DFT results

hexagonal wurtzite AlN with a cation-site Mg fraction of 4.17% and an anion-site O fraction of 4.17%, zero external stress, random alloy modelled by one Al46Mg2N46O2 SQS, no domain walls by PBEsol (remark: not checked against measurements) → piezoelectric constant e33 1.63 C/m², piezoelectric constant e31 -0.65 C/m², piezoelectric constant e15 -0.35 C/m², piezoelectric modulus e31,f of a laterally clamped film -1.17 C/m²